Computed values

PBEsol ΔSCF on r²SCAN+rVV10 geometries run on bare AlN(101̄0) surface, surface Al atom (bonded to 3 N, and to O of the adsorbate; level with the adsorbate-free surface's top heavy atom; Al-N 1.78 to 1.90 Å, Al-adsorbate O 1.87 Å; one of 2 alike) beside reacted dicobalt hexacarbonyl tert-butylacetylene (rearranged), θ = 0.59 nm⁻² (remark: its lab check passed, but had no case like this; other products may be lower) finished: core-level Al 2p3/2 binding-energy shift (relative to the substrate's own line) = 0.28 eV